compound	space group	method	remark	result	experimental value
SnAu2SrSeS3	P1	PBEsol	-	density 6.363 g cm⁻³; average nearest-neighbour interatomic distance 2.441 Å; unit-cell parameter a 6.272 Å; lattice constant b 6.349 Å; lattice parameter c 6.534 Å; mean bond length at the Se site for 2-fold coordination 2.505 Å	-
KAg3ZrSe2S2	Cmm2	r2SCAN	-	density 4.465 g cm⁻³; average nearest-neighbour interatomic distance 2.570 Å; unit-cell parameter a 8.384 Å; lattice constant b 9.558 Å; lattice parameter c 6.274 Å; mean bond length at the Se site for 5-fold coordination 2.799 Å	-
Sc4SbP2S	Cmmm	r2SCAN	-	density 4.095 g cm⁻³; average nearest-neighbour interatomic distance 2.676 Å; unit-cell parameter a 7.710 Å; lattice constant b 10.86 Å; lattice parameter c 3.831 Å; mean bond length at the Sb site for 6-fold coordination 2.800 Å	-
SrYAuS3	P21/m	HSE06	-	density 5.527 g cm⁻³; average nearest-neighbour interatomic distance 2.675 Å; unit-cell parameter a 8.153 Å; lattice constant b 3.999 Å; lattice parameter c 8.928 Å; lattice angle β of the conventional cell 104.2 degrees	-
Fe2PtCo5Ni	Cm	PBEsol	-	density 10.90 g cm⁻³; average nearest-neighbour interatomic distance 2.446 Å; unit-cell parameter a 7.945 Å; lattice constant b 3.539 Å; lattice parameter c 7.555 Å; lattice angle β of the conventional cell 108.8 degrees	-
W2NbS3TeSe2	Cm	r2SCAN+D3(BJ)	-	density 7.525 g cm⁻³; average nearest-neighbour interatomic distance 2.467 Å; unit-cell parameter a 13.03 Å; lattice constant b 3.335 Å; lattice parameter c 9.983 Å; lattice angle β of the conventional cell 121.0 degrees	-
AlCrGa2O6	R3	PBEsol	-	density 5.557 g cm⁻³; average nearest-neighbour interatomic distance 1.906 Å; unit-cell parameter a 4.942 Å; lattice parameter c 13.33 Å; mean bond length at the Ga site for 6-fold coordination 2.012 Å	-
ZnSiO3	R3c	HSE06	-	density 5.608 g cm⁻³; average nearest-neighbour interatomic distance 1.817 Å; unit-cell parameter a 4.847 Å; lattice parameter c 12.35 Å; mean bond length at the Si site for 6-fold coordination 1.801 Å	ZnSiO3 (ilmenite, R-3): density 5.253 g/cm³ (X-ray density, powder X-ray diffraction)
ordered Al0.5Ga0.5NbO4	Cm	HSE06	-	density 4.722 g cm⁻³; average nearest-neighbour interatomic distance 1.867 Å; unit-cell parameter a 12.30 Å; lattice constant b 3.774 Å; lattice parameter c 6.533 Å; lattice angle β of the conventional cell 107.7 degrees	-
NiCuCo10	Cm	r2SCAN	-	density 9.195 g cm⁻³; average nearest-neighbour interatomic distance 2.447 Å; unit-cell parameter a 4.944 Å; lattice constant b 8.029 Å; lattice parameter c 6.591 Å; lattice angle β of the conventional cell 100.8 degrees	-
Fe9S8	Fm-3m	PBEsol	doubtful	density 5.530 g cm⁻³; average nearest-neighbour interatomic distance 2.153 Å; unit-cell parameter a 9.697 Å; mean bond length at the S site for 4-fold coordination 2.183 Å	-
GaAl3In2P4As2	C2	HSE06	-	density 3.951 g cm⁻³; average nearest-neighbour interatomic distance 2.426 Å; unit-cell parameter a 5.671 Å; lattice constant b 17.09 Å; lattice parameter c 5.671 Å; lattice angle β of the conventional cell 90.28 degrees	-